Calculations on HfZrO4 (hafnium zirconium oxide) (space group C2/m) with PBE yield a shortest interatomic distance involving Zr of 2.207 Å.

Calculations on CHfNZr (space group P2/m) (starting from P2/m structure 2) with PBEsol yield a shortest interatomic distance involving Zr of 2.291 Å.

Calculations on Ce3ZrO8 (space group C2/c) with PBEsol yield a shortest interatomic distance involving Zr of 2.097 Å.